Simulation summary

Formula, Space group, Theory, Result
rhombohedral BiAlZnS, R3m, PBEsol, elastic stiffness constant C33 101.6 GPa; elastic stiffness constant C44 21.39 GPa; isotropic Poisson ratio (VRH) 0.316; polycrystalline longitudinal sound velocity 3.779 km/s; transverse sound velocity v_t of the polycrystalline aggregate 1.959 km/s; Debye temperature Θ_D from the average sound velocity 221.8 K
Cu3MoAs2, P-4m2, HSE06, elastic stiffness constant C33 246.7 GPa; elastic stiffness constant C44 21.06 GPa; isotropic Poisson ratio (VRH) 0.361; polycrystalline longitudinal sound velocity 4.703 km/s; transverse sound velocity v_t of the polycrystalline aggregate 2.193 km/s; Debye temperature Θ_D from the average sound velocity 299.8 K
tetragonal BiCu2LaO2S2, P4mm, PBEsol, elastic stiffness constant C33 115.2 GPa; elastic stiffness constant C44 34.88 GPa; isotropic Poisson ratio (VRH) 0.312; polycrystalline longitudinal sound velocity 4.453 km/s; transverse sound velocity v_t of the polycrystalline aggregate 2.326 km/s; Debye temperature Θ_D from the average sound velocity 307.9 K
CsRb2Na3Sb2, R-3m, PBEsol, elastic stiffness constant C33 26.30 GPa; elastic stiffness constant C44 7.43 GPa; isotropic Poisson ratio (VRH) 0.275; polycrystalline longitudinal sound velocity 2.513 km/s; transverse sound velocity v_t of the polycrystalline aggregate 1.399 km/s; Debye temperature Θ_D from the average sound velocity 133.5 K
hexagonal VCaB4, P6/mmm, PBEsol, elastic stiffness constant C33 369.6 GPa; elastic stiffness constant C44 166.6 GPa; direction-averaged Drude plasma frequency 4.095 eV; intraband plasma frequency ω_p (E ∥ ab) 4.562 eV; c-axis Drude plasma frequency 2.944 eV; ⟨ρλ⟩ (orientational average) 11.99 10⁻¹⁶ Ω m²
tetragonal CdCa4, I4/m, PBEsol, elastic stiffness constant C33 37.94 GPa; elastic stiffness constant C44 17.56 GPa; isotropic Poisson ratio (VRH) 0.309; polycrystalline longitudinal sound velocity 3.664 km/s; transverse sound velocity v_t of the polycrystalline aggregate 1.928 km/s; Debye temperature Θ_D from the average sound velocity 195.9 K
trigonal HfAgKF6, P312, HSE06, elastic stiffness constant C33 18.63 GPa; elastic stiffness constant C44 9.26 GPa; isotropic Poisson ratio (VRH) 0.321; polycrystalline longitudinal sound velocity 2.743 km/s; transverse sound velocity v_t of the polycrystalline aggregate 1.407 km/s; Debye temperature Θ_D from the average sound velocity 175.2 K
tetragonal Ni2PtY3, P4/mmm, PBEsol, elastic stiffness constant C33 163.7 GPa; elastic stiffness constant C44 34.67 GPa; isotropic Poisson ratio (VRH) 0.331; polycrystalline longitudinal sound velocity 4.294 km/s; transverse sound velocity v_t of the polycrystalline aggregate 2.159 km/s; Debye temperature Θ_D from the average sound velocity 268.9 K
Mo4Al, I4/m, PBEsol, elastic stiffness constant C33 390.7 GPa; elastic stiffness constant C44 125.1 GPa; direction-averaged Drude plasma frequency 4.082 eV; intraband plasma frequency ω_p (E ∥ ab) 3.919 eV; c-axis Drude plasma frequency 4.388 eV; ⟨ρλ⟩ (orientational average) 13.07 10⁻¹⁶ Ω m²
rhombohedral Sn4AgCo2, R-3m, PBEsol, elastic stiffness constant C33 175.3 GPa; elastic stiffness constant C44 53.76 GPa; isotropic Poisson ratio (VRH) 0.310; polycrystalline longitudinal sound velocity 4.338 km/s; transverse sound velocity v_t of the polycrystalline aggregate 2.275 km/s; Debye temperature Θ_D from the average sound velocity 283.3 K
MgWPt2, P4/mmm, PBEsol, elastic stiffness constant C33 283.5 GPa; elastic stiffness constant C44 108.0 GPa; direction-averaged Drude plasma frequency 5.972 eV; intraband plasma frequency ω_p (E ∥ ab) 6.349 eV; c-axis Drude plasma frequency 5.134 eV; ⟨ρλ⟩ (orientational average) 9.752 10⁻¹⁶ Ω m²
Zn2SiTe4, I-42m, PBEsol, elastic stiffness constant C33 47.91 GPa; elastic stiffness constant C44 29.35 GPa; highest phonon frequency at q = 0 for the cell used in the calculation 350.8 cm⁻¹; isotropic Poisson ratio (VRH) 0.260; polycrystalline longitudinal sound velocity 3.275 km/s; transverse sound velocity v_t of the polycrystalline aggregate 1.865 km/s
trigonal Sn2GeSTe2, P3m1, PBEsol, elastic stiffness constant C33 53.51 GPa; elastic stiffness constant C44 34.18 GPa; isotropic Poisson ratio (VRH) 0.249; polycrystalline longitudinal sound velocity 3.570 km/s; transverse sound velocity v_t of the polycrystalline aggregate 2.064 km/s; Debye temperature Θ_D from the average sound velocity 227.6 K
hexagonal In3PtIr2Mg3, P-62m, PBEsol, elastic stiffness constant C33 142.2 GPa; elastic stiffness constant C44 46.98 GPa; isotropic Poisson ratio (VRH) 0.326; polycrystalline longitudinal sound velocity 4.138 km/s; transverse sound velocity v_t of the polycrystalline aggregate 2.102 km/s; Debye temperature Θ_D from the average sound velocity 270.5 K
Ge2SeTe, R3m, LDA, elastic stiffness constant C33 58.00 GPa; elastic stiffness constant C44 14.04 GPa; isotropic Poisson ratio (VRH) 0.315
trigonal La2CaTe3, P-3m1, AM05, elastic stiffness constant C33 68.56 GPa; elastic stiffness constant C44 43.26 GPa; isotropic Poisson ratio (VRH) 0.297; polycrystalline longitudinal sound velocity 3.756 km/s; transverse sound velocity v_t of the polycrystalline aggregate 2.017 km/s; Debye temperature Θ_D from the average sound velocity 209.9 K
trigonal WNbSiC3, P3m1, PBEsol, elastic stiffness constant C33 433.2 GPa; elastic stiffness constant C44 44.03 GPa; isotropic Poisson ratio (VRH) 0.340; polycrystalline longitudinal sound velocity 6.588 km/s; transverse sound velocity v_t of the polycrystalline aggregate 3.245 km/s; Debye temperature Θ_D from the average sound velocity 470.6 K
hexagonal CuBaP, P63/mmc, PBEsol, elastic stiffness constant C33 105.5 GPa; elastic stiffness constant C44 39.31 GPa; isotropic Poisson ratio (VRH) 0.250; polycrystalline longitudinal sound velocity 4.582 km/s; transverse sound velocity v_t of the polycrystalline aggregate 2.645 km/s; Debye temperature Θ_D from the average sound velocity 310.0 K
hexagonal AlSc3O, P63/mmc, PBEsol, elastic stiffness constant C33 206.9 GPa; elastic stiffness constant C44 56.05 GPa; isotropic Poisson ratio (VRH) 0.220; polycrystalline longitudinal sound velocity 7.168 km/s; transverse sound velocity v_t of the polycrystalline aggregate 4.293 km/s; Debye temperature Θ_D from the average sound velocity 553.5 K
tetragonal ordered Sc0.25In0.25Al0.5N, I-4, PBEsol, elastic stiffness constant C33 202.6 GPa; elastic stiffness constant C44 110.1 GPa; isotropic Poisson ratio (VRH) 0.316; polycrystalline longitudinal sound velocity 7.652 km/s; transverse sound velocity v_t of the polycrystalline aggregate 3.967 km/s; Debye temperature Θ_D from the average sound velocity 570.3 K
trigonal InSc2N3, P-3m1, r²SCAN, elastic stiffness constant C33 401.3 GPa; elastic stiffness constant C44 107.2 GPa; isotropic Poisson ratio (VRH) 0.237; polycrystalline longitudinal sound velocity 8.094 km/s; transverse sound velocity v_t of the polycrystalline aggregate 4.749 km/s; Debye temperature Θ_D from the average sound velocity 687.1 K
tetragonal Zn2Ir4NbHf, P4/mmm, PBEsol, elastic stiffness constant C33 303.8 GPa; elastic stiffness constant C44 121.8 GPa; isotropic Poisson ratio (VRH) 0.342; polycrystalline longitudinal sound velocity 4.727 km/s; transverse sound velocity v_t of the polycrystalline aggregate 2.317 km/s; Debye temperature Θ_D from the average sound velocity 314.5 K
rhombohedral ordered ScGa0.5Al1.5, R-3m, PBEsol, elastic stiffness constant C33 188.6 GPa; elastic stiffness constant C44 73.78 GPa; direction-averaged Drude plasma frequency 3.948 eV; intraband plasma frequency ω_p (E ∥ ab) 3.928 eV; c-axis Drude plasma frequency 3.988 eV; ⟨ρλ⟩ (orientational average) 14.09 10⁻¹⁶ Ω m²
Pd6GeSi2, P-6, PBEsol, elastic stiffness constant C33 206.3 GPa; elastic stiffness constant C44 98.67 GPa; isotropic Poisson ratio (VRH) 0.362; polycrystalline longitudinal sound velocity 5.173 km/s; transverse sound velocity v_t of the polycrystalline aggregate 2.404 km/s; Debye temperature Θ_D from the average sound velocity 333.2 K
trigonal IrLiRb2I6, P-3m1, PBEsol, elastic stiffness constant C33 16.43 GPa; elastic stiffness constant C44 0.64 GPa; highest phonon frequency at q = 0 for the cell used in the calculation 239.1 cm⁻¹; isotropic Poisson ratio (VRH) 0.354
hexagonal LuTeH, P-6m2, PBEsol, elastic stiffness constant C33 161.7 GPa; elastic stiffness constant C44 74.73 GPa; isotropic Poisson ratio (VRH) 0.189; polycrystalline longitudinal sound velocity 4.136 km/s; transverse sound velocity v_t of the polycrystalline aggregate 2.561 km/s; Debye temperature Θ_D from the average sound velocity 323.6 K
Zr6Ti4AgAu, I4/mmm, PBEsol, elastic stiffness constant C33 139.7 GPa; elastic stiffness constant C44 64.32 GPa; isotropic Poisson ratio (VRH) 0.340; polycrystalline longitudinal sound velocity 4.716 km/s; transverse sound velocity v_t of the polycrystalline aggregate 2.321 km/s; Debye temperature Θ_D from the average sound velocity 288.8 K
tetragonal In3AuBa, I4mm, optPBE-vdW, elastic stiffness constant C33 59.91 GPa; elastic stiffness constant C44 21.38 GPa; isotropic Poisson ratio (VRH) 0.319; polycrystalline longitudinal sound velocity 2.881 km/s; transverse sound velocity v_t of the polycrystalline aggregate 1.485 km/s; Debye temperature Θ_D from the average sound velocity 161.0 K
rhombohedral PtNaRbH2, R3m, PBEsol, elastic stiffness constant C33 14.89 GPa; elastic stiffness constant C44 3.70 GPa; isotropic Poisson ratio (VRH) 0.337; polycrystalline longitudinal sound velocity 2.119 km/s; transverse sound velocity v_t of the polycrystalline aggregate 1.050 km/s; Debye temperature Θ_D from the average sound velocity 121.3 K
tetragonal ordered RbCaAs0.5Sb0.5, P4mm, PBEsol, elastic stiffness constant C33 32.52 GPa; elastic stiffness constant C44 6.90 GPa; isotropic Poisson ratio (VRH) 0.277; polycrystalline longitudinal sound velocity 3.223 km/s; transverse sound velocity v_t of the polycrystalline aggregate 1.791 km/s; Debye temperature Θ_D from the average sound velocity 178.3 K
hexagonal TiHfP, P-62m, PBEsol, elastic stiffness constant C33 284.4 GPa; elastic stiffness constant C44 125.3 GPa; isotropic Poisson ratio (VRH) 0.252; polycrystalline longitudinal sound velocity 5.853 km/s; transverse sound velocity v_t of the polycrystalline aggregate 3.371 km/s; Debye temperature Θ_D from the average sound velocity 445.7 K
Sc2Zn3Ge, R-3m, PBEsol, elastic stiffness constant C33 138.9 GPa; elastic stiffness constant C44 63.38 GPa; direction-averaged Drude plasma frequency 4.182 eV; intraband plasma frequency ω_p (E ∥ ab) 4.031 eV; c-axis Drude plasma frequency 4.468 eV; ⟨ρλ⟩ (orientational average) 13.08 10⁻¹⁶ Ω m²